Computed values

DFT-LDA gives monoclinic N₃Ti₂Zr (space group C2/m, #12) (+2.4% (010) biaxial strain) a D(E) averaged from about 0.4 eV below to about 0.4 eV above E_F of 0.413 states/eV per atom.